Calculated properties

formula & case & theory & remark & E_th (thermochemical, 0 K) [eV] \\
\hline
the gas-phase dissociative ionization e⁻ + Mo(NMe2)3 → Mo(NMe2)2 + NMe2⁺ (rearranged) + 2 e⁻ & - & B2GP-PLYP-D3(BJ)//ωB97X-D3(BJ) & not checked against measurements & 8.99 \\
gas-phase dissociative electron attachment e⁻ + La(OH)(OEt)2 → La(OEt)2⁻ + OH & - & r2SCAN-D4//ωB97X-D3(BJ) & not checked against measurements & 4.52 \\
dissociative electron ionisation of an isolated TeH(NiPr2) molecule into Te(NiPr2)⁺, atomic hydrogen and 2 outgoing electrons & - & B2GP-PLYP-D3(BJ)//ωB97X-D3(BJ) & not checked against measurements; a ground state's spin is unsure & 9.36 \\
the gas-phase dissociative ionization e⁻ + Si(NMe2)(OH) → Si(OH) + NMe2⁺ (rearranged) + 2 e⁻ & - & B2GP-PLYP-D3(BJ)//ωB97X-D3(BJ) & not checked against measurements & 9.74 \\
gas-phase ion-pair formation e⁻ + P(NEtMe)2(OH) → P(NEtMe)(OH)⁻ + NEtMe⁺ (rearranged) + e⁻ & - & r2SCAN-D4//ωB97X-D3(BJ) & not checked against measurements & 7.65 \\
the gas-phase ion-pair formation e⁻ + GeCl3(hfac) → GeCl3⁺ + hfac⁻ + e⁻ & hfac: hexafluoroacetylacetonato & r2SCAN-D4//ωB97X-D3(BJ) & not checked against measurements & 7.30 \\
the gas-phase dissociative electron attachment e⁻ + TaCl4(NiPr2) → TaCl3(NiPr2) + Cl⁻ & - & B2GP-PLYP-D3(BJ)//ωB97X-D3(BJ) & not checked against measurements & 0.28 \\
gas-phase dissociative electron attachment e⁻ + Zr(MeCp)Me → Zr(MeCp) + CH3⁻ & - & CCSD(T)//ωB97X-D3(BJ) & not checked against measurements; a ground state's spin is unsure & 3.12 \\
gas-phase dissociative ionization e⁻ + BMe3(OMe2) → BMe3⁺ + Me2O + 2 e⁻ & - & PBE0-D3(BJ)//ωB97X-D3(BJ) & not checked against measurements & 9.73 \\
gas-phase electron-impact dissociative ionization e + Cr(C6H6)(CO)3 → Cr(C6H6)(CO)2⁺ + CO + 2e & - & r2SCAN-D4//ωB97X-D3(BJ) & not checked against measurements; the double hybrid and the other functionals disagree & 8.83 \\
gas-phase dissociative electron attachment e⁻ + PdCpH → PdCp + H⁻ & - & r2SCAN-D4//ωB97X-D3(BJ) & not checked against measurements; a structure keeps a stray imaginary mode & 1.95 \\
the gas-phase ion-pair formation e⁻ + Mo(acac)3 → Mo(acac)2⁺ + acac⁻ + e⁻ & acac: acetylacetonato & r2SCAN-D4//ωB97X-D3(BJ) & not checked against measurements & 7.20 \\
gas-phase ion-pair formation e⁻ + YCl2(OSiMe3) → YCl2⁺ + OSiMe3⁻ + e⁻ & - & B2GP-PLYP-D3(BJ)//ωB97X-D3(BJ) & not checked against measurements & 9.53 \\
the gas-phase ion-pair formation e⁻ + Zr(OMe)4(SMe2) → Zr(OMe)3(SMe2)⁺ + OCH3⁻ + e⁻ & - & B2GP-PLYP-D3(BJ)//ωB97X-D3(BJ) & not checked against measurements & 7.62 \\
gas-phase dissociative ionization e⁻ + AsCl2(OtBu) → AsCl2⁺ + OtBu + 2 e⁻ & - & CCSD(T)//ωB97X-D3(BJ) & not checked against measurements & 11.86 \\
gas-phase ion-pair formation e⁻ + TeMe(NiPr2) → Te(NiPr2)⁺ + CH3⁻ + e⁻ & - & r2SCAN-D4//ωB97X-D3(BJ) & not checked against measurements; a ground state's spin is unsure & 8.96 \\
the gas-phase dissociative ionization e⁻ + La(NMe2)3 → La(NMe2)2 + NMe2⁺ (rearranged) + 2 e⁻ & - & ωB97M-V//ωB97X-D3(BJ) & not checked against measurements & 9.22 \\
gas-phase dissociative electron attachment e⁻ + SbCl3(OMe2) → SbCl2(OMe2) + Cl⁻ & - & ωB97M-V//ωB97X-D3(BJ) & not checked against measurements & -0.18 \\
the gas-phase dissociative ionization e⁻ + In(NHMe)3 → In(NHMe)2 + NHMe⁺ (rearranged) + 2 e⁻ & - & CCSD(T)//ωB97X-D3(BJ) & not checked against measurements & 8.70 \\
gas-phase dissociative ionization e⁻ + AsMe2(NEt2) → AsMe2 + NEt2⁺ (rearranged) + 2 e⁻ & - & B2GP-PLYP-D3(BJ)//ωB97X-D3(BJ) & not checked against measurements & 7.45 \\
the gas-phase dissociative ionization e⁻ + YCl3(py) → YCl2(py)⁺ (rearranged) + Cl + 2 e⁻ & py: pyridine & ωB97M-V//ωB97X-D3(BJ) & not checked against measurements & 10.86 \\
gas-phase dissociative ionization e⁻ + MnCp(CO)2(PF3) → MnCp(CO)2 + PF3⁺ + 2 e⁻ & - & PBE0-D3(BJ)//ωB97X-D3(BJ) & not checked against measurements; the double hybrid and the other functionals disagree; a ground state's spin is unsure & 13.12 \\
gas-phase dissociative ionization MoCl5(thf) + e⁻ → MoCl4(thf) + Cl⁺ + 2 e⁻ & thf: tetrahydrofuran & B2GP-PLYP-D3(BJ)//ωB97X-D3(BJ) & not checked against measurements & 14.87 \\
gas-phase dissociative ionization e⁻ + YCl2(OSiMe3) → YCl2 + OSiMe3⁺ (rearranged) + 2 e⁻ & - & PBE0-D3(BJ)//ωB97X-D3(BJ) & not checked against measurements & 11.67 \\